At the r²SCAN+rVV10 level, Sn2SeS (Pmc21) shows a K_0 of 32 GPa.
At the r2SCAN level, ZnCuNaSiS₄ (I4̄) shows a K_0 of 64 GPa.
At the r²SCAN+rVV10 level, AlInTl₂P₄ (I4̄) shows a K_0 of 69 GPa.
According to r2SCAN, MgCuPS₄ (I4̄) has a K_0 of 45 GPa.
At the r²SCAN+rVV10 level, AgLiSiTe₃ (Cc) shows a K_0 of 31 GPa.
According to r²SCAN+rVV10, Pd₂Mn₃ (Cmcm) has a K_0 of 126 GPa.
At the r²SCAN+rVV10 level, Sn₁₂RbTe₁₂I (R3̄) shows a K_0 of 33 GPa.
At the r2SCAN level, Ni3RhTe8 (R-3) shows a K_0 of 67 GPa.
At the r2SCAN level, Mo₃Y₂N₆ (P6₃/mcm) shows a K_0 of 245 GPa.
According to r2SCAN, Co₃YB₂ (P6/mmm) has a K_0 of 210 GPa.
At the r2SCAN level, FeTiSb (Pnma) shows a K_0 of 97 GPa.
At the r2SCAN level, Hf₉RbN₁₀ (P3̄m1) shows a K_0 of 218 GPa.